First-principles data

formula & symmetry & functional & result & experiment \\
\hline
Ag$_{9}$BS$_{6}$ & No. 1 & r²SCAN & B-site V$_{zz}$ -0.165 ×10²¹ V/m²; asymmetry parameter of the electric field gradient at B 0.85; magnitude of C$_{Q}$(B) 0.162 MHz; position of the highest-frequency peak in the boron NQR spectrum 0.090 MHz & - \\
lanthanum dititanate (La$_{2}$Ti$_{2}$O$_{7}$) & No. 12 & r²SCAN & rigidity modulus 25.6 GPa; elastic modulus (E) 70.3 GPa; Poisson ratio 0.37; mass density 4.44 g/cm³; modulus of hydrostatic compression 81.4 GPa; universal anisotropy index A^U 4.6 & La2Ti2O7 (monoclinic layered perovskite, P21): density 5.78 g/cm³ (theoretical density from unit cell) \\